First-principles data

C3 Nb2 Ta1 [P-3m1, no. 164] (in the unit cell of Hf2TaC3) was studied in PBE+SOC, where its theoretical energy gap equals 0.0 eV.

Within LDA, C1 Hf1 Zr1 [R3m, no. 160] is found to have a formation enthalpy of -0.7 eV atom⁻¹.